Calculated properties

| Formula | Space group | Functional | Renormalized bandgap at 300 K with phonons from r²SCAN [eV] |
|---|---|---|---|
| monoclinic CaSeO3 | P2_1/c | HSE06's gap, shifted by Allen-Heine-Cardona theory (r²SCAN) and a learned potential's expansion (of a structure that only it relaxed) | 4.89 |